First-principles data

wurtzite aluminum nitride, Ti_Al-Zr_Al, charge +1, spin 1/2, about Cs symmetry, nucleus: Al with 4 N at 1.86 to 1.90 Å, 3.23 Å from the atom with the most spin, mean of 2 alike | r²SCAN on HSE06 geometries | ²⁷Al CQ -3.08 MHz | Voronoi atomic spin population ρ 0.005 electrons
aqueous [Zr(C2H3O3)(OH)(H2O)5]²⁺, dodecahedral, singlet, ligand bound by 1 alcohol OH and 1 carboxyl O, protonated at coordinated alcohol O; ligand, in any protonation state: glycolate | B3LYP-D4/C-PCM with no outer waters | Zr–O_carboxyl bond distance 2.116 angstrom | length of the Zr–OH bond to the ligand's alcohol group 2.291 angstrom | bond length R(Zr–OH) 1.980 angstrom | shortest zirconium–water bond length 2.273 angstrom | longest Zr–O(H2O) bond 2.364 angstrom
α-quartz silica, C_Si-V_O, total magnetic moment 1 μB for q = -1 and 0 μB for q = -2 | HISS (remark: it has rearranged away from the named sites; this method missed its lab check) | transition level ε(−1/−2) measured from the VBM 8.38 eV | transition level ε(−1/−2) measured down from the CBM 0.59 eV
amorphous In-Ga-Zn-O (In:Ga:Zn = 1:3:2), O atom (bonded to 1 Ga and 3 Zn; 3.21 Å from the defect) at an O vacancy (charge +2; the missing O was bonded to 1 In, 1 Ga and 2 Zn; nearest metals Ga at 1.9 Å, Zn at 2.3 Å, Zn at 2.3 Å, In at 2.8 Å and Zn at 3.4 Å) | HSE06 on r²SCAN geometries (remark: such values missed their lab check; a learned potential made the glass) | ¹⁷O quadrupolar coupling constant C_Q 3.38 MHz
TiSi (titanium monosilicide) in Pnma, Ti randomly substituted for Si, 6% Si-site defects, equivalent to 3.1 in every 100 lattice sites, spins initialized ferromagnetically, lattice vibrations neglected, direction-averaged | PBEsol + Kubo-Greenwood (remark: may be somewhat high, as the method gives the perfect crystal a resistivity too; the host has few or slow carriers, so it may be off severalfold; relaxed without spin) | spin-up residual resistivity (spin parallel to the initial moments) 310 μΩ-cm | residual resistivity ρ_↓ of the spin channel antiparallel to the initial magnetic moments 320 μΩ-cm
amorphous In-Ga-Zn-O (In:Ga:Zn = 1:1:4), O atom (bonded to 1 In and 3 Zn; 3.13 Å from the defect) at an O vacancy with one H 4.2 Å away (charge -1; as H on metal; the missing O was bonded to 1 In and 3 Zn; the metals nearest to the vacant site are Ga at 1.5 Å, In at 1.8 Å, Zn at 2.5 Å, Zn at 2.6 Å and Zn at 3.3 Å) | DFT-r2SCAN (remark: such values missed their lab check; a learned potential made the glass; metals trap two of the electrons, and in HSE06 such forms are almost never as stable as charge +1) | ¹⁷O quadrupolar coupling constant C_Q 2.65 MHz | quadrupole asymmetry parameter η 0.57
zinc-blende gallium arsenide in F-43m, C_As-Li_i, charge 0, C3v symmetry, atom: the defect's Li, with 1 C, 3 As and 6 Ga as neighbours | DFT-r2SCAN | Einstein frequency along the stiffest axis (all other atoms fixed) 386 cm-1 | middle principal Einstein frequency of the atom with the rest of the lattice held fixed 385 cm-1 | single-atom vibrational frequency in the softest direction with all other atoms frozen 353 cm-1
one As atom filling a single Si vacancy 3.8 Å beneath the Co/Si-terminated (110) facet of CoSi2 | rev-vdW-DF2 (remark: this method missed its lab check on pure metals) | substitutional impurity formation energy (μ_As set by gaseous AsH3 minus 3/2 H2, μ_Si by bulk solid Si) -0.01 eV
a parallel bilayer of CdI2-type PbCl2 in AbC BcA stacking, sites lettered from the bottom, anions in capitals | HSE06 on r²SCAN+rVV10 geometries (remark: not checked against measurements) | E_VBM − E_vac (top-side vacuum, k at 0.88 of Γ→K) -7.958 eV | layer 1 contribution to the VBM (layers counted from the bottom) 50 % | layer 2 contribution to the VBM (layers counted from the bottom) 50 % | conduction band edge at Γ with respect to the vacuum level above the slab -3.926 eV | wavefunction weight on layer 1 from the bottom at the conduction band edge Ec 50 % | wavefunction weight on layer 2 from the bottom at the conduction band edge Ec 50 %
monoclinic hafnia in P21/c, Lu_Hf-Cu_i, charge +1, spin 1/2, about C1 symmetry, nucleus: O with 1 Cu at 1.92 Å and 3 Hf at 2.14 to 2.21 Å, 1.92 Å from the atom with the most spin | DFT-HSE06 | a_iso(¹⁷O) -40.5 MHz | ¹⁷O anisotropic HFCC A_aniso (A∥ = A_iso + 2A_aniso) -16.3 MHz | electric quadrupole interaction constant eQV_zz/h of O-17 -3.19 MHz | η 0.89 | Voronoi atomic spin population ρ 0.090 electrons | s-orbital spin population in the atom's PAW sphere 0.005 electrons
pristine Ru(0001), band of the in-plane vibration of H bonded to three Ru (mixed with the up-and-down vibration of H bonded to three Ru; the higher in wavenumber of 2 such; one mode per cell) at the reacting site after the step C5H5* → C5H4* + H* (earlier: Cp is adsorbed alone), cell area 1.0 nm² | r²SCAN+rVV10 (remark: not checked against measurements; the product may have lower forms) | infrared intensity per cell for polarization perpendicular to the surface 0.6 km/mol
As dangling bond (backed by two Ga and one As) with O in place of the As near the interface of Al2O3 on As-terminated GaAs(001), site in GaAs, distance to interface 2 = 1.2 Å, lower (001) face with As termination, next to Al2O3 | HISS (remark: one site in one model; the defect moves or rebonds away from this site; the same calculation in HSE06 missed its lab check) | Et − Ev (+1/-1), GaAs 0.45 eV
hydrogen loss from adsorbed NH3 (NH3* → NH2* + H*) on the Rh(211) slab carrying 1.7 preadsorbed C5H4Me groups per nm², surface cell area 1.78 nm² | harmonic transition-state theory on optB88-vdW//rev-vdW-DF2 (remark: the same calculation in rev-vdW-DF2 missed its lab check on clean surfaces' barriers; the layer has a lower arrangement that the search missed; any barrier to entering the layer is left out) | log10 γ (reaction probability per gas-phase collision with the surface, no blocking by the layer, 300 °C) -2.4
aqueous-phase water attack that cleaves the Si-O bond of a low-k carbon-doped oxide model (the Si(CH3)(OH)2-OSiH3 cluster), no further explicit waters, etchant at 1 mol/L, an alternative to the lowest path found, direct path with no adduct | ωB97M-V/C-PCM//B3LYP-D4 (remark: this method missed its lab check) | largest free energy barrier at 25 °C measured from the reactants or any preceding minimum 152.9 kJ mol⁻¹
sapphire (aluminum oxide), Hf_Al-V_Al, charge +1, spin 3/2, about C1 symmetry, nucleus: O with 3 Al at 1.89 to 1.95 Å, 3.23 Å from the atom with the most spin | DFT-HSE06 (remark: the ground state is unsure) | net p-electron spin within the atom's projector augmented-wave sphere 0.653 electrons
amorphous In-Ga-Zn oxide (In:Ga:Zn = 2:3:1), Ga atom (with a share of the trapped electrons; neighbours O at 1.86, 1.88 and 1.94 Å; nearest metal In at 3.07 Å; 1.67 Å from the defect) at an O vacancy (charge 0; the missing O was bonded to 2 In and 2 Ga; nearest metals Ga at 1.7 Å, In at 1.9 Å, Ga at 2.6 Å, In at 2.7 Å and Ga at 3.6 Å) | HSE06 ΔSCF on r²SCAN geometries (remark: not checked against measurements; a learned potential made the glass) | EB(Ga 2p) − ⟨EB(Ga 2p, defect-free film)⟩ -1.07 eV
α-gallium(III) oxide in R-3c, W_Ga defect, in the q = +3 charge state | DFT-r2SCAN | smallest eigenvalue of the on-site force-constant matrix of W 38.5 eV/Å² | intermediate principal value of the onsite force-constant tensor Φii of the tungsten atom 45.3 eV/Å² | on-site spring constant k_max of tungsten in the direction of greatest stiffness 45.3 eV/Å²
wurtzite AlN with 4.17% B and 4.17% Gd on the cation sublattice, zero stress, single Al44B2Gd2N48 SQS, lowest-energy unconstrained switching path found, 48 f.u. reversed | HSE06 on r²SCAN+rVV10 geometries (remark: not checked against measurements) | barrier height for polarization switching 72.7 meV per formula unit
Ta2C (tantalum hemicarbide) in P-3m1, O bound to the C vacancy, O coordinated by 6 Ta | DFT-r2SCAN | net Bader charge of oxygen -1.41 e | volume of the O atom's Bader basin 9.4 Å^3
interstitial O near the interface of amorphous ZrO2 on amorphous Al2O3, 4.9 Å into the amorphous Al2O3 from interface 1, bonded to 2 Al + 1 O at charge +2, bonded to 4 Al at charge -2 | DFT-HSE06 (remark: one site in one model) | net spin magnetic moment in charge state +1 1 Bohr magnetons | shortest bond length of the O atom, to O, charge state +1 1.298 angstrom | partial charge of the oxygen atom from intrinsic atomic orbitals, charge state +1 -0.20 e | Hirshfeld spin moment of the O atom carrying the most spin, charge state +1 0.51 Bohr magnetons
HfC (hafnium carbide) in Fm-3m, vacancy-mediated migration of tin, substitutional on the Hf site, paired with a Hf vacancy, chemical potentials limited by the elemental phases or spontaneous vacancy formation, competing compounds neglected | DFT-r2SCAN (remark: this method missed its lab check; a lower resting form isn't counted; a lower path may be missing; diffusion in real samples may be far faster) | activation energy of diffusion with equilibrium vacancies, Hf-rich 12.48 eV | activation energy of diffusion with equilibrium vacancies, C-rich 11.03 eV
O transfer to the surface (WOCl4* → WCl4* + O*) on the Si-terminated (112) slab of tetragonal WSi2 with a preadsorbed I layer of 5.6 atoms nm⁻², surface cell area 1.24 nm² | harmonic transition-state theory on RPBE//rev-vdW-DF2 (remark: the layer has a lower arrangement that the search missed; the barrier may be too high, as the path starts above the reactants' lowest state; the surface itself rearranges; the layer rearranges into a higher form than its reference, and a lower one may exist; may include a further rebuilding of the surface; may be too fast, as any rise to the separated fragments isn't counted) | log10 γ (reaction probability per gas-phase collision with the surface, no blocking by the layer, 300 °C) -24.8
P6₃mc phase of ZnO with 1.39% of its oxygen atoms replaced by bromine (5.9×10²⁰ cm⁻³), neutral dopants on a regular lattice, r2SCAN cell of the dopant-free crystal, SOC off | TASK on r²SCAN geometries (remark: the same calculation in HSE06 missed its lab check) | calculated band gap change of the undoped host at the same electron concentration in a jellium background -0.029 eV | increase in the optical gap ΔEg,opt (undoped host, equal electron density in jellium) 0.857 eV | optical mass of the pristine host at the same free-electron density with compensating jellium 0.397 mₑ | bare free-carrier plasmon energy of the impurity-free host with the same number of added electrons in jellium 1.43 eV
bare W(110) surface, C atom (in C8H21N2Si; bonded to 3 H and C; one of 3 alike) of reacted SiH2(NEt2)2 (split into C8H21N2Si (on W) and H (on W)), θ = 0.67 nm⁻² | PBEsol ΔSCF on r²SCAN+rVV10 geometries (remark: its lab check passed, but had no case like this; other products may be lower; the hole is probably overscreened in this small cell; a charge-transfer final state, so the main line may lie higher) | EB(C 1s) (EF = 0, calibrated to one experimental line) 285.55 eV